Ga6PAs5 (C222) by B1WC -> calculated band gap 1.45 eV
monoclinic AgO3Se (P2_1/m), (001)-plane biaxial strain: +1.5% by TM -> calculated band gap 1.06 eV
BaCaH2N2 (I41md) by HSE06 -> calculated band gap 2.54 eV
Hg$_2$CdMgTe$_4$ (P$\bar{4}$2m, No. 111) by HISS -> calculated band gap 1.37 eV
GaNaRb$_2$I$_4$ (P2/m, No. 10), at the lattice parameters of K$_2$NaGaI$_4$ by HSE06 -> calculated band gap 3.72 eV
NaBaAs (P63/mmc) by GW (G₀W₀@HSE06) -> calculated band gap 0.41 eV
SnSi$_{11}$ (P$\bar{4}$m2, No. 115), at the lattice parameters of GeSi$_{11}$ by HSEsol -> calculated band gap 0.68 eV
YSi2NbO8 (I-4) by PBEsol -> calculated band gap 2.76 eV
Al$_3$In$_3$Sb$_2$As$_4$ (P3m1, No. 156), at p = 3 GPa by HSE06 -> calculated band gap 1.09 eV
AlTe (C2/m, No. 12) by LDA -> calculated band gap 0.49 eV
In2ZnSnN4 (Pm) by HSE06 -> calculated band gap 0.61 eV
Pb$_2$AgBr$_5$ (C2/c, No. 15), at p = 1.5 GPa by PBEsol0+SOC -> calculated band gap 3.01 eV